{"formula": "TlLuMg3S5", "sg": "P2_1/m, no. 11", "xc": "r2SCAN+rVV10", "E_f [eV atom⁻¹]": -1.66}
{"formula": "In2Al5P7", "sg": "P3, no. 143", "xc": "r2SCAN", "E_f [eV atom⁻¹]": -0.63}
{"formula": "CrS", "sg": "C2/c, no. 15", "experiment": "formation enthalpy = -155.6 kJ/mol (monoclinic, 298 K)", "xc": "r2SCAN", "E_f [eV atom⁻¹]": -0.89}
{"formula": "Li4GeO4", "sg": "P-42_1c, no. 114", "xc": "r2SCAN", "E_f [eV atom⁻¹]": -2.07}